Computed values

N diffusing through the bulk of bcc Ta was studied in r²SCAN (remark: this method missed its lab check), where its E_mig (interstitial N) equals 1.55 eV.